DFT results

With r2SCAN, we obtain for a Ga atom (bonded to 4 O; 3.34 Å from the defect) at an O vacancy (charge +2; the missing O was bonded to 2 Ga and 1 Zn; nearest metals Ga at 2.0 Å, Ga at 2.1 Å, Zn at 2.5 Å, Ga at 3.3 Å and Ga at 3.4 Å) in amorphous Ga-Zn-O with Ga:Zn = 1:1 (remark: such values missed their lab check; a learned potential made the glass) a quadrupole coupling C_Q of ⁷¹Ga of 17.0 MHz and a field-gradient asymmetry η of 0.47.
Calculations on a Ga atom (bonded to 4 O; 2.97 Å from the defect) at interstitial H (charge -1; as a hydroxyl; nearest metals Zn at 2.4 Å, Zn at 2.5 Å, Ga at 2.5 Å, In at 2.8 Å and Ga at 3.0 Å) in amorphous mixed oxide of indium, gallium and zinc in the atomic proportions 2:1:3 with r2SCAN (remark: such values missed their lab check; a learned potential made the glass; metals trap two of the electrons, and in HSE06 such forms are almost never as stable as charge +1; includes a lasting rearrangement of the glass) yield a quadrupole coupling C_Q of ⁷¹Ga of 13.8 MHz and a field-gradient asymmetry η of 0.33.